Cu3Ag3Co2 [Amm2, No. 38]
functional: MACE-MPA-0 (machine-learned potential)
polycrystalline shear modulus in the Voigt-Reuss-Hill approximation: 41.53 GPa
Young's modulus (Voigt–Reuss–Hill average): 111.2 GPa
Poisson's ratio νH in the Hill approximation: 0.339
longitudinal wave velocity of the polycrystalline aggregate: 4.275 km/s
transverse wave speed cT in a polycrystalline solid: 2.112 km/s
elastic Debye temperature θD: 292.2 K